Relaxed structures from a DFT study of N on C's site at the Si core of the basal 90° Shockley partial in SiC (P63mc)

They can include metastable forms and reference structures, such as a clean host or a free molecule. Learned potentials proposed many of the starting structures, and made any amorphous part.

The defect in the dipole's cell (C447NSi448, charge +2, net moment 1 μB), relaxed in r2SCAN:
896
Lattice="19.5304 -20.1947 -1.4829 17.7455 20.1947 1.5496 0 0 12.3107" pbc="T T T"
C 7.01 -2.979 -0.084
Si 5.332 -2.253 -0.104
C 19.101 -17.969 -0.033
Si 20.904 -17.344 -0.034
C 20.983 -15.451 -0.01
C 15.687 -15.426 -0.012
Si 17.466 -14.799 -0.007
Si 22.778 -14.827 -0.004
C 17.498 -12.908 0.014
C 22.814 -12.921 0.022
Si 15.738 -12.273 0.016
Si 21.042 -12.286 0.021
Si 26.389 -12.317 0.045
C 10.429 -10.416 0.025
C 15.736 -10.396 0.034
C 21.052 -10.39 0.04
Si 13.963 -9.776 0.034
Si 19.273 -9.759 0.041
Si 24.619 -9.75 0.049
C 8.648 -7.951 0.005
Si 10.42 -7.354 0.038
C 31.81 -5.31 0.03
Si 6.934 -4.851 -0.033
Si 28.179 -4.586 0.04
C 33.73 -2.809 -0.004
C 28.176 -2.565 0.011
Si 31.97 -2.158 -0.025
C 26.399 -10.396 0.051
C 13.941 -7.9 0.052
C 19.251 -7.863 0.06
C 24.617 -7.829 0.063
C 29.973 -7.824 0.052
Si 15.696 -7.257 0.061
Si 21.022 -7.232 0.065
Si 26.399 -7.183 0.064
C 10.412 -5.507 0.062
C 15.645 -5.374 0.085
C 20.97 -5.338 0.086
C 26.386 -5.249 0.078
Si 12.138 -4.817 0.085
Si 17.391 -4.727 0.09
Si 22.736 -4.696 0.092
C 12.084 -2.933 0.132
C 17.279 -2.834 0.113
C 22.626 -2.798 0.118
Si 15.481 -2.218 0.124
Si 20.792 -2.188 0.114
Si 26.21 -2.08 0.127
C 20.589 -0.303 0.13
Si 18.771 0.324 0.124
Si 10.32 -2.406 0.157
C 15.258 -0.333 0.151
Si 13.427 0.279 0.198
Si 24.03 0.372 0.187
C 25.817 -0.229 0.281
C 9.896 -0.573 0.453
C 8.309 -0.558 1.1
N 29.67 -0.183 1.338
C 4.434 -2.875 1.447
Si 7.889 -2.391 1.441
C 2.926 -0.318 1.412
Si 4.758 0.293 1.365
Si 31.454 0.398 1.444
C 4.936 2.184 1.429
Si 6.778 2.767 1.438
Si 18.25 -17.329 1.509
C 23.656 -15.471 1.531
C 18.327 -15.441 1.528
Si 14.836 -14.773 1.531
Si 20.113 -14.81 1.532
Si 7.766 -7.348 1.538
C 7.779 -5.494 1.521
C 30.99 -2.737 1.532
Si 2.712 -2.213 1.451
Si 34.671 -2.187 1.528
Si 29.21 -2.09 1.514
C 34.873 -0.291 1.494
Si 36.685 0.335 1.502
C 31.583 2.268 1.507
Si 33.371 2.887 1.517
Si 28.162 3.03 1.532
C 6.82 4.676 1.494
C 28.181 4.867 1.545
Si 29.95 5.457 1.543
Si 10.43 10.434 1.543
C 15.799 12.311 1.53
C 21.099 12.284 1.534
Si 17.585 12.931 1.527
Si 22.871 12.888 1.535
Si 12.242 12.972 1.529
C 17.642 14.826 1.506
C 22.907 14.764 1.511
Si 14.101 15.482 1.504
Si 19.435 15.452 1.5
C 19.55 17.35 1.469
Si 17.81 17.995 1.47
C 14.856 -12.895 1.551
C 20.151 -12.913 1.555
C 25.488 -12.945 1.577
Si 13.093 -12.267 1.553
Si 18.384 -12.281 1.556
Si 23.713 -12.296 1.567
C 13.088 -10.405 1.569
C 18.388 -10.393 1.575
C 23.725 -10.388 1.583
Si 11.313 -9.803 1.567
Si 16.614 -9.763 1.577
Si 21.942 -9.755 1.583
Si 27.291 -9.751 1.593
C 11.302 -7.945 1.577
C 16.588 -7.874 1.596
C 21.929 -7.85 1.601
C 27.296 -7.817 1.6
Si 13.053 -7.296 1.593
Si 18.351 -7.242 1.602
Si 23.706 -7.212 1.605
Si 29.08 -7.18 1.589
C 13.019 -5.423 1.62
C 18.296 -5.354 1.624
C 23.667 -5.309 1.624
C 29.093 -5.232 1.577
Si 9.542 -4.916 1.602
Si 14.752 -4.751 1.629
Si 20.053 -4.714 1.629
Si 30.923 -4.664 1.564
Si 25.442 -4.649 1.628
C 10.511 2.085 1.648
C 15.941 2.202 1.649
C 21.251 2.23 1.643
C 26.436 2.385 1.634
Si 12.304 2.769 1.647
Si 17.701 2.838 1.638
Si 22.982 2.882 1.641
C 12.238 4.673 1.604
C 17.616 4.727 1.61
C 22.922 4.761 1.608
Si 8.627 5.286 1.561
Si 14.021 5.331 1.603
Si 19.378 5.367 1.605
Si 24.661 5.436 1.595
C 8.636 7.22 1.555
C 13.992 7.24 1.578
C 19.341 7.258 1.582
C 24.644 7.301 1.577
C 29.955 7.32 1.561
Si 12.204 7.863 1.569
Si 17.558 7.88 1.578
Si 22.868 7.898 1.578
Si 28.181 7.926 1.564
C 12.207 9.779 1.55
C 17.551 9.772 1.557
C 22.857 9.767 1.562
Si 15.777 10.407 1.551
Si 21.088 10.398 1.556
Si 26.397 10.383 1.566
C 9.557 -3.087 1.667
C 14.652 -2.859 1.661
C 19.937 -2.82 1.651
C 25.353 -2.745 1.664
Si 12.867 -2.259 1.681
Si 18.125 -2.201 1.653
Si 23.482 -2.159 1.664
C 17.926 -0.316 1.666
C 23.222 -0.28 1.714
Si 16.107 0.31 1.68
Si 21.416 0.34 1.678
C 12.578 -0.377 1.763
Si 26.624 0.539 1.829
Si 10.705 0.186 1.892
Si 7.492 0.207 2.747
Si 28.836 0.541 2.799
C 5.617 -0.36 2.875
C 19.099 -17.969 3.046
Si 20.902 -17.344 3.044
Si 6.934 -4.851 3.045
C 7.01 -2.979 2.993
Si 5.332 -2.253 2.974
C 32.227 -0.265 2.987
Si 2.072 0.322 2.961
Si 34.043 0.354 3.028
C 7.685 2.105 2.967
C 2.238 2.213 2.983
C 29.012 2.372 3.036
Si 4.056 2.826 2.977
Si 5.931 5.331 3.034
C 14.974 14.843 3.046
C 20.287 14.808 3.045
Si 22.07 15.423 3.041
Si 16.78 15.464 3.041
C 16.891 17.364 3.015
C 20.982 -15.451 3.067
C 15.688 -15.424 3.065
Si 17.466 -14.798 3.07
Si 22.777 -14.827 3.074
C 17.499 -12.907 3.091
C 22.814 -12.921 3.1
Si 15.738 -12.273 3.093
Si 21.042 -12.286 3.098
Si 26.389 -12.317 3.123
C 10.429 -10.416 3.102
C 15.736 -10.396 3.111
C 21.052 -10.39 3.117
C 26.399 -10.396 3.129
Si 13.963 -9.776 3.112
Si 19.272 -9.759 3.118
Si 24.619 -9.75 3.126
C 8.648 -7.952 3.083
C 13.941 -7.9 3.13
C 19.251 -7.863 3.138
C 24.616 -7.829 3.141
C 29.973 -7.824 3.128
Si 10.42 -7.355 3.116
Si 15.696 -7.257 3.138
Si 21.021 -7.232 3.143
Si 26.398 -7.184 3.142
C 10.412 -5.507 3.14
C 31.81 -5.311 3.104
Si 28.179 -4.59 3.113
C 33.731 -2.81 3.071
C 28.177 -2.587 3.076
Si 31.972 -2.156 3.066
C 34.204 2.24 3.053
Si 9.545 2.692 3.139
Si 30.772 2.948 3.054
C 9.528 4.627 3.118
C 14.937 4.711 3.148
C 20.277 4.738 3.149
C 25.548 4.831 3.133
C 30.811 4.812 3.074
Si 11.321 5.296 3.133
Si 16.709 5.354 3.144
Si 22.028 5.386 3.143
Si 27.299 5.472 3.092
C 11.311 7.221 3.11
C 16.672 7.253 3.12
C 21.997 7.268 3.121
C 27.296 7.326 3.101
Si 9.531 7.863 3.094
Si 14.885 7.872 3.114
Si 20.219 7.885 3.118
Si 25.519 7.917 3.112
C 9.537 9.789 3.083
C 14.882 9.774 3.093
C 20.208 9.768 3.098
C 25.511 9.773 3.106
Si 13.105 10.415 3.087
Si 18.438 10.404 3.092
Si 23.737 10.388 3.098
C 13.126 12.331 3.07
C 18.457 12.301 3.07
C 23.739 12.259 3.079
Si 14.921 12.943 3.066
Si 20.234 12.919 3.068
C 15.645 -5.374 3.163
C 20.969 -5.339 3.163
C 26.385 -5.253 3.155
Si 12.138 -4.817 3.163
Si 17.392 -4.727 3.167
Si 22.735 -4.696 3.17
C 12.084 -2.933 3.21
C 17.279 -2.834 3.191
C 22.622 -2.8 3.197
Si 10.32 -2.406 3.234
Si 15.481 -2.218 3.201
Si 20.79 -2.188 3.193
Si 26.224 -2.077 3.201
C 15.258 -0.333 3.229
C 20.58 -0.304 3.212
Si 18.769 0.324 3.204
C 13.247 2.171 3.199
C 18.608 2.216 3.181
C 23.87 2.262 3.184
Si 15.02 2.818 3.183
Si 20.355 2.854 3.177
Si 25.566 2.976 3.168
Si 13.428 0.279 3.275
Si 24.052 0.377 3.258
C 25.871 -0.211 3.351
C 9.896 -0.573 3.53
C 8.309 -0.558 4.178
C 29.618 -0.203 4.363
Si 4.759 0.293 4.442
C 4.434 -2.875 4.525
Si 7.889 -2.391 4.519
Si 2.712 -2.213 4.529
C 2.926 -0.318 4.49
Si 31.41 0.395 4.51
C 4.936 2.184 4.507
Si 6.778 2.767 4.515
C 19.55 17.35 4.547
Si 17.809 17.995 4.549
C 17.998 19.892 4.525
Si 18.246 -17.33 4.587
C 23.656 -15.471 4.609
C 18.326 -15.441 4.606
Si 14.836 -14.771 4.607
Si 20.112 -14.811 4.61
C 14.857 -12.894 4.628
C 20.15 -12.913 4.633
Si 13.093 -12.268 4.63
Si 18.384 -12.281 4.634
Si 23.713 -12.296 4.644
C 13.088 -10.406 4.647
Si 11.313 -9.804 4.644
Si 7.766 -7.349 4.616
C 7.779 -5.494 4.599
Si 30.924 -4.667 4.643
C 30.996 -2.76 4.61
Si 34.666 -2.188 4.607
Si 29.212 -2.066 4.584
C 34.862 -0.291 4.576
Si 36.68 0.335 4.583
C 31.586 2.274 4.58
Si 33.365 2.888 4.593
Si 28.166 3.022 4.603
C 6.82 4.676 4.571
C 28.182 4.863 4.616
Si 8.627 5.286 4.638
Si 29.95 5.456 4.618
C 8.636 7.22 4.632
C 29.955 7.319 4.638
Si 12.204 7.863 4.647
Si 28.181 7.926 4.641
C 12.207 9.779 4.628
C 17.551 9.772 4.634
C 22.857 9.766 4.64
Si 10.43 10.434 4.621
Si 15.777 10.407 4.629
Si 21.088 10.398 4.633
Si 26.397 10.383 4.644
C 15.799 12.311 4.608
C 21.099 12.284 4.611
Si 17.585 12.931 4.605
Si 22.871 12.888 4.613
Si 12.242 12.972 4.605
C 17.642 14.826 4.584
C 22.907 14.764 4.589
Si 14.101 15.482 4.581
Si 19.435 15.452 4.578
C 25.488 -12.945 4.654
C 18.388 -10.393 4.653
C 23.725 -10.389 4.66
Si 16.614 -9.763 4.654
Si 21.942 -9.756 4.66
Si 27.291 -9.752 4.671
C 11.302 -7.945 4.655
C 16.588 -7.875 4.674
C 21.928 -7.85 4.678
C 27.296 -7.819 4.677
Si 13.053 -7.296 4.671
Si 18.351 -7.242 4.68
Si 23.705 -7.213 4.683
Si 29.079 -7.179 4.666
C 13.019 -5.424 4.697
C 18.296 -5.355 4.702
C 23.667 -5.31 4.702
C 29.091 -5.235 4.653
Si 9.542 -4.916 4.68
Si 14.752 -4.751 4.706
Si 20.053 -4.715 4.707
Si 25.443 -4.652 4.704
C 9.557 -3.087 4.744
C 14.652 -2.859 4.738
C 19.937 -2.821 4.73
C 25.356 -2.745 4.735
Si 18.124 -2.201 4.731
Si 23.485 -2.161 4.738
C 17.925 -0.316 4.745
C 10.511 2.085 4.726
C 15.94 2.202 4.727
C 21.253 2.229 4.72
C 26.432 2.392 4.708
Si 12.304 2.769 4.725
Si 17.701 2.839 4.716
Si 22.984 2.882 4.716
C 12.238 4.673 4.681
C 17.616 4.727 4.688
C 22.924 4.761 4.686
Si 14.021 5.331 4.68
Si 19.378 5.367 4.683
Si 24.662 5.435 4.671
C 13.992 7.24 4.656
C 19.341 7.258 4.66
C 24.645 7.3 4.655
Si 17.558 7.88 4.655
Si 22.868 7.897 4.656
Si 12.867 -2.259 4.759
C 12.578 -0.377 4.841
C 23.231 -0.28 4.782
Si 16.106 0.31 4.759
Si 21.418 0.34 4.751
Si 26.613 0.553 4.935
Si 10.705 0.186 4.97
Si 7.492 0.207 5.825
Si 28.816 0.556 5.859
C 5.617 -0.36 5.953
Si 2.072 0.322 6.037
C 7.685 2.105 6.045
C 19.098 -17.97 6.122
Si 20.902 -17.344 6.121
C 20.982 -15.451 6.145
C 15.686 -15.423 6.143
Si 17.465 -14.798 6.148
Si 6.934 -4.851 6.123
C 7.01 -2.979 6.071
Si 5.332 -2.253 6.052
Si 31.96 -2.158 6.139
C 32.199 -0.264 6.072
Si 34.027 0.355 6.111
C 2.238 2.213 6.06
C 34.198 2.24 6.131
C 29.013 2.389 6.117
Si 4.056 2.826 6.054
Si 30.77 2.952 6.122
Si 5.931 5.331 6.112
C 13.125 12.332 6.147
C 18.457 12.3 6.148
Si 14.92 12.943 6.144
Si 20.234 12.919 6.146
C 14.973 14.843 6.124
C 20.288 14.808 6.122
Si 22.07 15.423 6.119
Si 16.779 15.465 6.119
C 16.888 17.365 6.094
Si 22.777 -14.827 6.151
C 17.498 -12.907 6.169
C 22.814 -12.921 6.177
Si 15.738 -12.272 6.17
Si 21.042 -12.286 6.176
Si 26.389 -12.317 6.201
C 10.429 -10.417 6.18
C 15.736 -10.396 6.189
C 21.052 -10.391 6.195
C 26.399 -10.397 6.206
Si 13.963 -9.776 6.189
Si 19.273 -9.759 6.196
Si 24.619 -9.751 6.204
C 8.648 -7.952 6.161
C 13.941 -7.9 6.207
C 19.251 -7.863 6.215
C 24.615 -7.832 6.218
C 29.972 -7.825 6.206
Si 10.42 -7.355 6.193
Si 15.696 -7.257 6.216
Si 21.022 -7.232 6.22
Si 26.397 -7.186 6.22
C 10.412 -5.507 6.217
C 15.645 -5.375 6.24
C 20.97 -5.338 6.241
C 26.382 -5.258 6.232
C 31.809 -5.315 6.184
Si 12.138 -4.817 6.24
Si 17.391 -4.727 6.245
Si 22.737 -4.696 6.247
Si 28.175 -4.591 6.19
C 33.726 -2.808 6.151
C 28.165 -2.608 6.153
Si 9.545 2.692 6.217
Si 25.567 2.979 6.239
C 9.528 4.627 6.196
C 14.937 4.711 6.226
C 20.279 4.738 6.227
C 25.55 4.831 6.213
C 30.812 4.817 6.151
Si 11.321 5.296 6.21
Si 16.709 5.354 6.221
Si 22.029 5.385 6.221
Si 27.303 5.468 6.169
C 11.311 7.221 6.188
C 16.672 7.253 6.197
C 21.998 7.268 6.199
C 27.298 7.322 6.179
Si 9.531 7.863 6.172
Si 14.884 7.872 6.192
Si 20.219 7.885 6.195
Si 25.521 7.915 6.19
C 9.537 9.789 6.16
C 14.882 9.774 6.171
C 20.208 9.768 6.176
C 25.512 9.772 6.184
Si 13.105 10.415 6.164
Si 18.438 10.404 6.17
Si 23.738 10.387 6.176
C 23.739 12.259 6.157
C 12.084 -2.933 6.288
C 17.279 -2.835 6.268
C 22.627 -2.798 6.275
Si 10.32 -2.406 6.312
Si 15.48 -2.218 6.279
Si 20.793 -2.189 6.271
Si 26.226 -2.095 6.277
C 15.257 -0.333 6.306
C 20.588 -0.304 6.289
Si 18.771 0.324 6.282
Si 24.034 0.377 6.333
C 13.247 2.171 6.277
C 18.609 2.215 6.259
C 23.872 2.261 6.263
Si 15.019 2.818 6.261
Si 20.357 2.854 6.254
C 25.846 -0.227 6.43
Si 13.427 0.279 6.353
C 9.896 -0.573 6.608
C 8.309 -0.558 7.255
C 29.528 -0.197 7.481
Si 4.758 0.293 7.52
C 4.434 -2.875 7.603
Si 7.889 -2.391 7.597
Si 2.712 -2.213 7.606
C 2.926 -0.318 7.567
C 34.865 -0.291 7.649
Si 31.398 0.407 7.598
C 4.936 2.184 7.585
Si 6.778 2.767 7.593
C 6.82 4.676 7.649
C 19.55 17.35 7.625
Si 17.809 17.995 7.627
C 17.998 19.892 7.602
Si 18.247 -17.329 7.663
C 23.656 -15.471 7.686
C 18.326 -15.441 7.683
Si 14.837 -14.771 7.686
Si 20.112 -14.811 7.687
C 14.856 -12.894 7.706
C 20.15 -12.913 7.71
C 25.488 -12.945 7.732
Si 13.093 -12.268 7.708
Si 18.384 -12.28 7.712
Si 23.713 -12.297 7.722
C 13.088 -10.406 7.724
C 18.388 -10.393 7.731
C 23.725 -10.39 7.738
Si 11.313 -9.804 7.722
Si 16.614 -9.763 7.732
Si 21.942 -9.756 7.738
Si 27.291 -9.752 7.749
C 11.302 -7.945 7.733
Si 7.767 -7.349 7.693
Si 13.053 -7.296 7.748
Si 29.078 -7.18 7.744
C 7.779 -5.494 7.676
C 29.09 -5.238 7.731
Si 30.92 -4.666 7.719
C 30.984 -2.753 7.688
Si 34.667 -2.187 7.682
Si 29.188 -2.08 7.663
Si 36.681 0.335 7.658
C 31.576 2.28 7.66
Si 33.363 2.89 7.671
Si 28.176 3.021 7.676
C 28.182 4.859 7.699
Si 8.627 5.286 7.716
Si 29.951 5.455 7.695
C 8.636 7.22 7.71
C 13.992 7.24 7.733
C 19.34 7.258 7.737
C 24.646 7.299 7.734
C 29.955 7.318 7.716
Si 12.204 7.863 7.725
Si 17.558 7.88 7.733
Si 22.869 7.897 7.734
Si 28.181 7.924 7.72
C 12.207 9.779 7.706
C 17.551 9.772 7.712
C 22.858 9.766 7.718
Si 10.43 10.434 7.698
Si 15.776 10.407 7.706
Si 21.089 10.398 7.711
Si 26.397 10.382 7.721
C 15.799 12.311 7.686
C 21.1 12.284 7.689
Si 17.585 12.931 7.683
Si 22.872 12.888 7.69
Si 12.241 12.971 7.684
C 17.642 14.826 7.661
C 22.907 14.764 7.666
Si 14.098 15.483 7.66
Si 19.435 15.452 7.656
C 16.588 -7.875 7.752
C 21.928 -7.851 7.756
C 27.295 -7.82 7.755
Si 18.351 -7.242 7.758
Si 23.705 -7.214 7.761
C 13.019 -5.424 7.775
C 18.296 -5.355 7.779
C 23.667 -5.311 7.78
Si 9.542 -4.916 7.757
Si 14.752 -4.751 7.784
Si 20.053 -4.715 7.784
Si 25.444 -4.655 7.782
C 9.557 -3.086 7.822
C 14.652 -2.859 7.816
C 19.937 -2.821 7.807
C 25.36 -2.748 7.818
Si 12.867 -2.259 7.836
Si 18.124 -2.202 7.808
Si 23.489 -2.164 7.819
C 17.925 -0.316 7.822
Si 16.106 0.31 7.836
Si 21.419 0.341 7.833
C 10.511 2.085 7.804
C 15.941 2.202 7.804
C 21.256 2.23 7.799
C 26.442 2.38 7.785
Si 12.304 2.769 7.802
Si 17.701 2.839 7.793
Si 22.986 2.884 7.795
C 12.238 4.673 7.759
C 17.616 4.727 7.765
C 22.925 4.761 7.764
Si 14.021 5.331 7.758
Si 19.378 5.367 7.761
Si 24.664 5.434 7.751
C 12.578 -0.377 7.919
C 23.239 -0.28 7.868
Si 10.705 0.186 8.047
Si 26.557 0.556 7.971
Si 7.492 0.207 8.902
C 5.617 -0.36 9.03
Si 28.892 0.568 9.038
C 7.01 -2.979 9.149
Si 5.332 -2.253 9.129
C 32.211 -0.261 9.142
Si 2.071 0.322 9.115
C 7.685 2.105 9.123
C 2.238 2.213 9.138
Si 4.056 2.826 9.132
C 19.098 -17.969 9.2
Si 20.903 -17.344 9.198
C 20.982 -15.451 9.223
C 15.689 -15.423 9.221
Si 17.466 -14.797 9.226
Si 22.777 -14.827 9.229
C 17.499 -12.907 9.247
Si 15.738 -12.272 9.248
C 8.648 -7.952 9.238
Si 6.934 -4.851 9.2
C 33.727 -2.808 9.227
C 28.172 -2.615 9.242
Si 31.963 -2.156 9.211
Si 34.031 0.354 9.181
C 34.199 2.24 9.207
C 29.004 2.391 9.212
Si 30.777 2.956 9.209
C 30.81 4.817 9.232
Si 5.931 5.331 9.189
Si 9.531 7.863 9.25
C 9.537 9.789 9.238
C 14.882 9.774 9.248
Si 13.105 10.415 9.242
Si 18.438 10.404 9.247
C 13.125 12.33 9.225
C 18.457 12.3 9.225
C 23.739 12.259 9.234
Si 14.92 12.943 9.221
Si 20.234 12.919 9.223
C 14.972 14.843 9.201
C 20.287 14.808 9.2
Si 22.07 15.423 9.196
Si 16.778 15.465 9.196
C 16.889 17.365 9.171
C 22.814 -12.921 9.255
Si 21.042 -12.286 9.254
Si 26.389 -12.317 9.278
C 10.429 -10.416 9.258
C 15.736 -10.396 9.267
C 21.052 -10.391 9.273
C 26.399 -10.397 9.284
Si 13.963 -9.776 9.267
Si 19.272 -9.759 9.274
Si 24.619 -9.751 9.281
C 13.941 -7.9 9.285
C 19.251 -7.863 9.293
C 24.615 -7.831 9.296
C 29.972 -7.823 9.285
Si 10.42 -7.355 9.271
Si 15.696 -7.257 9.294
Si 21.021 -7.232 9.298
Si 26.397 -7.186 9.297
C 10.412 -5.507 9.295
C 15.645 -5.375 9.318
C 20.969 -5.339 9.319
C 26.384 -5.259 9.311
C 31.809 -5.314 9.26
Si 12.138 -4.817 9.318
Si 17.391 -4.727 9.323
Si 22.736 -4.698 9.324
Si 28.178 -4.595 9.27
C 17.279 -2.835 9.346
Si 20.791 -2.19 9.348
C 18.609 2.215 9.336
C 23.878 2.263 9.341
Si 9.545 2.692 9.294
Si 15.02 2.818 9.338
Si 20.356 2.854 9.332
Si 25.577 2.973 9.336
C 9.528 4.627 9.273
C 14.937 4.711 9.303
C 20.278 4.738 9.304
C 25.554 4.825 9.291
Si 11.321 5.296 9.288
Si 16.709 5.354 9.299
Si 22.029 5.385 9.299
Si 27.305 5.466 9.251
C 11.311 7.221 9.265
C 16.672 7.253 9.275
C 21.997 7.268 9.276
C 27.298 7.321 9.258
Si 14.884 7.872 9.269
Si 20.219 7.885 9.273
Si 25.521 7.915 9.268
C 20.208 9.768 9.253
C 25.512 9.771 9.261
Si 23.738 10.387 9.254
C 12.084 -2.933 9.365
C 22.625 -2.8 9.351
Si 10.32 -2.406 9.39
Si 15.481 -2.218 9.357
Si 26.245 -2.103 9.356
C 15.258 -0.333 9.384
C 20.583 -0.304 9.365
Si 13.427 0.279 9.431
Si 18.769 0.324 9.358
Si 24.051 0.386 9.413
C 13.247 2.171 9.354
C 25.928 -0.223 9.518
C 9.896 -0.573 9.686
C 8.309 -0.558 10.333
C 2.927 -0.318 10.645
C 29.614 -0.197 10.596
Si 4.759 0.293 10.597
Si 18.25 -17.329 10.742
C 4.434 -2.875 10.68
Si 7.889 -2.391 10.674
Si 2.712 -2.213 10.683
Si 29.211 -2.071 10.739
C 34.863 -0.291 10.726
Si 36.681 0.335 10.735
Si 31.423 0.401 10.675
C 4.936 2.184 10.662
C 31.586 2.278 10.739
Si 6.778 2.767 10.671
Si 33.368 2.89 10.748
C 6.82 4.676 10.727
C 17.642 14.826 10.739
C 22.907 14.764 10.744
Si 14.098 15.483 10.736
Si 19.435 15.452 10.734
C 19.55 17.35 10.702
Si 17.809 17.995 10.704
C 17.998 19.892 10.679
C 23.656 -15.471 10.764
C 18.327 -15.441 10.761
Si 14.838 -14.771 10.764
Si 20.113 -14.81 10.765
C 14.857 -12.894 10.784
C 20.151 -12.913 10.788
C 25.488 -12.945 10.81
Si 13.093 -12.267 10.786
Si 18.384 -12.281 10.789
Si 23.713 -12.296 10.8
C 13.088 -10.405 10.802
C 18.388 -10.393 10.809
C 23.725 -10.389 10.816
Si 11.313 -9.804 10.8
Si 16.614 -9.763 10.81
Si 21.942 -9.756 10.816
Si 27.291 -9.752 10.827
C 11.302 -7.945 10.81
C 16.588 -7.875 10.83
C 21.929 -7.85 10.834
C 27.296 -7.818 10.834
Si 7.766 -7.348 10.771
Si 13.053 -7.296 10.826
Si 18.351 -7.242 10.835
Si 23.706 -7.213 10.838
Si 29.078 -7.179 10.824
C 7.779 -5.494 10.754
C 29.091 -5.232 10.813
Si 9.542 -4.916 10.835
Si 30.925 -4.666 10.796
C 30.995 -2.758 10.765
Si 34.667 -2.187 10.759
Si 28.17 3.022 10.78
C 12.238 4.673 10.837
C 17.616 4.727 10.843
C 22.924 4.761 10.84
C 28.184 4.86 10.784
Si 8.627 5.286 10.794
Si 14.021 5.331 10.836
Si 19.378 5.367 10.838
Si 24.663 5.433 10.829
Si 29.952 5.456 10.778
C 8.636 7.22 10.788
C 13.992 7.24 10.811
C 19.34 7.258 10.815
C 24.646 7.298 10.81
C 29.955 7.319 10.795
Si 12.204 7.863 10.802
Si 17.558 7.88 10.811
Si 22.868 7.897 10.811
Si 28.181 7.925 10.798
C 12.206 9.78 10.784
C 17.55 9.772 10.79
C 22.857 9.766 10.795
Si 10.43 10.434 10.777
Si 15.776 10.407 10.784
Si 21.089 10.398 10.789
Si 26.397 10.383 10.799
C 15.799 12.311 10.763
C 21.099 12.284 10.767
Si 17.585 12.931 10.76
Si 22.871 12.888 10.768
Si 12.241 12.971 10.761
C 13.019 -5.424 10.853
C 18.296 -5.355 10.857
C 23.667 -5.31 10.857
Si 14.752 -4.751 10.862
Si 20.053 -4.715 10.862
Si 25.444 -4.653 10.858
C 9.557 -3.087 10.9
C 14.652 -2.859 10.893
C 19.937 -2.821 10.884
C 25.359 -2.746 10.89
Si 12.867 -2.259 10.914
Si 18.124 -2.202 10.886
Si 23.488 -2.165 10.892
C 17.925 -0.316 10.899
C 23.241 -0.281 10.934
Si 16.107 0.31 10.914
Si 21.419 0.342 10.902
C 10.511 2.085 10.881
C 15.941 2.202 10.882
C 21.254 2.23 10.874
C 26.442 2.379 10.878
Si 12.304 2.769 10.88
Si 17.701 2.839 10.871
Si 22.985 2.883 10.877
C 12.578 -0.377 10.996
Si 10.705 0.186 11.125
Si 26.616 0.544 11.133
Si 7.492 0.207 11.98
C 5.617 -0.36 12.108
Si 28.824 0.555 12.089
C 32.214 -0.265 12.227
Si 2.072 0.322 12.192
C 7.685 2.105 12.2
C 2.238 2.213 12.215
Si 4.056 2.826 12.209
C 16.889 17.365 12.248
Si 34.04 0.355 12.263
C 34.202 2.24 12.285
C 29.025 2.378 12.302
Si 30.779 2.953 12.286
C 30.814 4.815 12.311
Si 5.931 5.331 12.267
Si 27.299 5.471 12.329
C 11.311 7.221 12.343
C 27.296 7.325 12.335
Si 9.531 7.863 12.327
Si 14.884 7.872 12.347
Si 25.519 7.916 12.345
C 9.537 9.789 12.316
C 14.882 9.774 12.326
C 20.208 9.768 12.331
C 25.512 9.773 12.339
Si 13.105 10.415 12.32
Si 18.438 10.404 12.325
Si 23.737 10.388 12.331
C 13.125 12.332 12.303
C 18.457 12.3 12.303
C 23.739 12.259 12.312
Si 14.92 12.943 12.299
Si 20.234 12.919 12.301
C 14.973 14.843 12.279
C 20.288 14.808 12.277
Si 22.07 15.423 12.274
Si 16.779 15.465 12.274
C 13.247 2.171 12.432
C 18.609 2.215 12.413
C 23.868 2.26 12.419
Si 9.545 2.692 12.372
Si 15.02 2.818 12.416
Si 20.356 2.853 12.41
Si 25.565 2.975 12.411
C 9.528 4.627 12.351
C 14.937 4.711 12.381
C 20.278 4.737 12.381
C 25.548 4.829 12.368
Si 11.321 5.296 12.366
Si 16.709 5.354 12.376
Si 22.029 5.385 12.376
C 16.672 7.253 12.353
C 21.997 7.268 12.353
Si 20.219 7.885 12.351
C 18 19.892 13.755
